Simulation summary

SrPd2InSi (space group P4/nmm)
functional: r2SCAN
density of states within about 0.2 eV of the Fermi level: 0.547 states/eV per atom

GeNb₅ (space group Cmmm)
functional: vdW-DF
density of states within about 0.2 eV of the Fermi level: 0.841 states/eV per atom